We ran PBE on chalcopyrite copper indium sulfide(110) [I-42d] (3.9 Å film) and found that its average nearest-neighbor distance is 2.322 Å, its slab thickness d between the centres of the outermost atoms is 2.513 Å and its closest atom–atom distance is 2.223 Å.